Compound; Symmetry; Case; Method; Remark; Result
Ge5Si3; P3m1; -2.4% uniaxial strain along [0001]; DFT (PBEsol); -; "E_strain 6.649 meV per atom; uniaxial normal stress (compression negative) -3.899 GPa"
Ti₂HfSiO₈; Pm; uniaxial strain ε = -1.5% along [010]; MACE-MPA-0+D3(BJ) (machine-learned potential); -; "E_strain 2.401 meV per atom; uniaxial normal stress (compression negative) -5.031 GPa"
Ba2Fe4S3Se3; Amm2; +1.5% shear strain between [010] and [001]; SevenNet-l3i5 (machine-learned potential); -; "E_strain 0.111 meV per atom; shear component of the stress tensor 0.113 GPa"
ordered Hf₀.₂₅Zr₀.₇₅O₂; P4̄m2; sheared by +6.75% between the [001] and [110] axes; DFT (PBE); -; "E_strain 1.924 meV per atom; shear component of the stress tensor 1.012 GPa"
4H-zinc(II) sulfide; P6₃mc; (0001) in-plane biaxial strain of -1.5%; Stillinger-Weber (force field); -; "E_strain 3.416 meV per atom; mean in-plane normal stress in the tension-positive convention -2.057 GPa"
BeTeO4; I-4; +1.8% shear strain between [100] and [001]; DFT (r2SCAN); -; "E_strain 0.293 meV per atom; shear component of the stress tensor 0.350 GPa"
Al₃NiRu; I4mm; (110) in-plane biaxial strain of -2%; SevenNet-l3i5 (machine-learned potential); -; "E_strain 8.088 meV per atom; mean in-plane normal stress in the tension-positive convention -5.025 GPa"
Bi₂Mg₂Ca; P3̄m1; uniaxial strain ε = +1.5% along [0001]; PET-MAD-S 1.6 (machine-learned potential); -; "E_strain 1.202 meV per atom; uniaxial normal stress (compression negative) 0.833 GPa"
InAl3O6; R3; +1.5% biaxial strain in the (10-10) plane; MACE-MPA-0 (machine-learned potential); -; "E_strain 5.038 meV per atom; mean in-plane normal stress in the tension-positive convention 5.390 GPa"
MgZnO2; Cm; +1% biaxial strain in the (010) plane; MACE-MPA-0 (machine-learned potential); -; "E_strain 1.382 meV per atom; mean in-plane normal stress in the tension-positive convention 1.812 GPa"
zinc(II) oxide; -; nanosheet, isotropic in-plane strain of +3%; MACE-MPA-0 (machine-learned potential); -; "E_strain 32.70 meV per atom; average in-plane stress (tensile positive) 3.889 N/m"
yavapaiite-type MoBaP₂O₈; -; uniaxial strain ε = +1% along [001]; MACE-MPA-0 (machine-learned potential); -; "E_strain 0.380 meV per atom; uniaxial normal stress (compression negative) 0.826 GPa"
ordered Sc₀.₅Al₀.₅N; P3̄m1; (0001) in-plane biaxial strain of +1.5%; DFT (PBEsol); -; "E_strain 7.287 meV per atom; mean in-plane normal stress in the tension-positive convention 7.993 GPa"
argutite (germanium oxide); -; uniaxial strain ε = -1.5% along [001]; rigid-ion Morse (force field); -; "E_strain 3.217 meV per atom; uniaxial normal stress (compression negative) -7.396 GPa"
germanium(IV) sulfide; Ibam; (001) in-plane biaxial strain of -2.4%; PET-OMat-S+D3(BJ) (machine-learned potential); doubtful: it relaxed to a cell whose proportions differ from the given one's by over 8%; "E_strain 3.374 meV per atom; mean in-plane normal stress in the tension-positive convention -0.712 GPa"
Zn7S4Se3; R3m; +0.8% biaxial strain in the (0001) plane; MACE-MPA-0 (machine-learned potential); -; "E_strain 1.126 meV per atom; mean in-plane normal stress in the tension-positive convention 1.022 GPa"